DFT results

r2SCAN+rVV10 run on hydroxylated monoclinic HfO2(-111), with 2.3 terminal OH, 2.3 bridging OH and 2.3 H2O per nm², N atom (in C6H19HfN3; bonded to H, 2 C and Hf; donating an H bond to O) of reacted Hf(NMe2)4 (split into C6H19HfN3 (with H from the slab, on Hf and O) and C2H7N (with H from the slab, with no bond to the surface)), coverage 0.76 per nm² (remark: other products may be lower) finished: bond length N-H = 1.03 Å, bond length N-C = 1.47 Å, bond length N-Hf = 2.45 Å, hydrogen-bond length from H to its acceptor (donated to O) = 1.91 Å, height above the adsorbate-free surface's top heavy atom = 1.7 Å
r2SCAN+rVV10 run on bare (10-10)-oriented β-Si3N4 surface, surface N atom (bonded to H and 2 Si; donating an H bond to N; level with the adsorbate-free surface's top heavy atom) beside reacted acetylacetone (enol) (split into C5H7O2 (on Si) and H (on N)), adsorption density 0.76 nm⁻² (remark: other products may be lower) finished: bond length N-H = 1.03 Å, shortest bond length N-Si = 1.69 Å, longest bond length N-Si = 1.73 Å, hydrogen-bond length from H to its acceptor (donated to N) = 1.96 Å
r2SCAN+rVV10 run on bare Cu(111), N atom (bonded to H, C and Si, and to Cu of the surface) of intact adsorbed SiH2(NHtBu)2, coverage 0.67 per nm² finished: bond length N-H = 1.02 Å, bond length N-C = 1.50 Å, bond length N-Si = 1.78 Å, bond length N-Cu (to the surface) = 2.22 Å, height above the adsorbate-free surface's top heavy atom = 2.4 Å
r2SCAN+rVV10 run on amorphous Al2O3 with 7.2 OH per nm², N atom (in C12H31MoN4; bonded to H, 2 C and Mo; donating an H bond to O) of reacted Mo(NtBu)2(NMe2)2 (turned into C12H31MoN4 (with H from the slab, on O)), coverage 0.45 per nm² (remark: one small patch, and a learned potential made the glass; the surface is metastable, as it has a lower form; other products may be lower) finished: bond length N-H = 1.03 Å, bond length N-C = 1.47 Å, bond length N-Mo = 2.25 Å, hydrogen-bond length from H to its acceptor (donated to O) = 1.82 Å, height above the adsorbate-free surface's top heavy atom = 0.2 Å